Simulation summary

| Formula | Symmetry | Case | Functional | Result |
|---|---|---|---|---|
| θ-Al2O3 | - | Si-for-Al substitution (Si_Al), charge +1, Cs symmetry, atom: the defect's Si, with 4 O as neighbours | PBEsol at r2SCAN's lattice | largest wavenumber from the one-atom partial Hessian (rest of the lattice frozen) 667 cm⁻¹ |
| rutile SnO2 | #136 | pair made of H at an interstitial site and a Zn-for-Sn substitution (H_i–Zn_Sn), charge -1, C1 symmetry, atom: the defect's H, with 1 O as neighbours | DFT (r2SCAN) | largest wavenumber from the one-atom partial Hessian (rest of the lattice frozen) 3309 cm⁻¹; Einstein-oscillator wavenumber ν̃_E for one atom vibrating along its second-stiffest axis in an otherwise rigid lattice 1085 cm⁻¹; single-atom vibrational frequency in the softest direction with all other atoms frozen 698 cm⁻¹ |